When monoclinic LuCI (P2₁/c) is calculated with r2SCAN+rVV10, the plasmonic quality factor −ε1/ε2 at 633 nm is 0.00, the reflectance (633 nm) is 30 %, the variation of reflectance R with polarisation at 633 nm is 36 points and the daylight transmittance at a film thickness of 10 nm is 81 %.